According to transition-state theory on optB88-vdW//r2SCAN+rVV10, the reaction N-H* + SiMe2Cl2 → N-SiMe2Cl* + HCl (SiMe2Cl2 = dichlorodimethylsilane) on amorphous Si3N4, surface groups: 4.3 NH2/nm² + 4.3 NH/nm² (1.16 nm² cell, gas at 10 Pa) (remark: r2SCAN+rVV10 missed its lab check on sticking probabilities; its edge-sharing tetrahedra may be unusually reactive; one patch of a glass that a learned potential made; other bonds change too; the adsorbed by-product has given its proton to another atom; the slab has a lower form) has a log10 of the backward rate constant (s⁻¹) at 250 °C of 0.1. At the DD-PBE0 on HSE06 geometries level, the complex formed by a substitutional Al atom and a Cr interstitial (Al_Si–Cr_i) in diamond cubic Si [Fd-3m, #227] (charge 0, spin 5/2, about C3v symmetry, nucleus: Al with 4 Si at 2.36 to 2.49 Å and 1 Cr at 2.51 Å, part of the defect, 2.51 Å from the atom with the most spin) shows a quadrupole coupling constant C_Q(²⁷Al) of -12.0 MHz and a Voronoi spin population of the atom of 0.093 electrons. At the optB88-vdW//rev-vdW-DF2 level, Al–CH3 bond cleavage in adsorbed Al(CH3) to give adsorbed fragments on Ru(0001) (remark: the same calculation in rev-vdW-DF2 missed its lab check) shows a reaction barrier measured from the adsorbed reactant of 0.87 eV. At the PBE0-D3(BJ)//ωB97X-D3(BJ) level, the gas-phase dissociation InF2Cl → InF2 + Cl (remark: not checked against measurements) shows a bond dissociation energy D_0 of 3.52 eV. According to r2SCAN+rVV10, Al-doped rutile TiO2 with 2 Al replacing Ti and 1 O vacancy per 16 formula units (lowest arrangement found, (100) film at +1% biaxial strain, space group P1, the ideal rutile cell's axes) (remark: not checked against measurements; the rutile cell can't hold a distortion that may lower it; undoped rutile TiO2 comes out much too soft; includes local shifts around the defects) has a site-averaged Ti polar displacement δ_a of 0.034 Å, a mean Ti polar displacement along the b axis of 0.035 Å and a mean polar off-centring of titanium along the c axis of 0.032 Å. At the PBEsol ΔSCF on r2SCAN+rVV10 geometries level, a C atom (in C5H5; bonded to H and 2 C, and to Ir of the surface; C-C 1.43 to 1.49 Å, C-surface Ir 2.18 Å; one of 4 alike) of the adsorbed product of the step RuCp2 → Ru(C5H5)* + C5H5* on bare (111)-oriented iridium surface (coverage 0.98 per nm²) (remark: not checked against measurements; the product may have lower forms) shows a C 1s core-electron binding energy shift (ΔCEBE) from C attached to H, 2 C and Ru in an isolated RuCp2 molecule after adding the work function of the surface without adsorbate of -0.15 eV. At the r2SCAN level, an O atom (neighbours Zn at 1.94 Å (which has 5 O), In at 2.04 Å (6 O), In at 2.05 Å (5 O); 3.16 Å from the defect) at an O vacancy (charge 0; the missing O was bonded to 3 In and 1 Zn; nearest metals In at 1.9 Å, In at 2.0 Å, In at 2.4 Å, Zn at 2.7 Å and Ga at 3.6 Å) in amorphous phase of In-Ga-Zn-O with 4:1:1 cation stoichiometry (remark: such values missed their lab check; a learned potential made the glass; it may ionize in a larger cell) shows a ¹⁷O NMR quadrupolar coupling parameter C_Q of 4.74 MHz and an asymmetry parameter of the nuclear quadrupole interaction of 0.07. According to PBE0-D3(BJ), the gas-phase reaction TeMe(tBu) → TeMe + tBu has a reactant Te-C distance to the leaving group of 2.185 Å, a total WMBO to the leaving ligand of 0.91, a k_rel (relaxed force constant) of the bond undergoing dissociation of 177 N/m, a sum of Bader atomic charges over the leaving ligand in the reactant of -0.15 e and a D_e (frozen fragment geometries) of 251 kJ mol⁻¹.